| Crystal | System | Method | Remark | Hf 4f7/2 chemical shift referenced to the substrate's own Hf 4f7/2 line [eV] | Hf 4f7/2 initial-state shift vs. the substrate line [eV] | Final-state relaxation term in BE(Hf 4f7/2) − BE(substrate Hf 4f7/2) [eV] |
|---|---|---|---|---|---|---|
| amorphous HfO2 surface at a coverage of 6.7 OH per nm² | surface Hf atom (bonded to 7 O, and to O of the adsorbate; 3.7 Å below the adsorbate-free surface's top heavy atom) beside reacted HCOOH (split into CHO2 (on Hf) and H (on O)), adsorption density 0.84 nm⁻² | r²SCAN ΔSCF on r²SCAN+rVV10 geometries | its lab check passed, but had no case like this; one small patch, and a learned potential made the glass; other products may be lower; less sure for a transition metal in a compound | 0.43 | 0.41 | 0.02 |